First-principles data

ZnO (P63mc) with Re on 2.78% of the Zn sites (1.2×10²¹ cm⁻³), periodic array of neutral dopants, at the undoped r2SCAN lattice, site symmetry 1, no spin-orbit coupling by r²SCAN (remark: not checked against measurements; another form is close in energy, and other methods may prefer it) => theoretical Ē(third-lowest majority-spin in-gap impurity band) − E<sub>VBM</sub> 1.21 eV, theoretical bottom of the third-lowest majority-spin impurity band in the gap (above the valence band edge) 1.14 eV, theoretical top of the third-lowest majority-spin impurity band in the gap (above the valence band edge) 1.28 eV, filling of the third impurity band from the bottom of the gap, majority spin 100 %, share on Re of the third-lowest majority-spin impurity band in the gap 61 %, share on Re's neighbors of the third-lowest majority-spin impurity band in the gap 23 %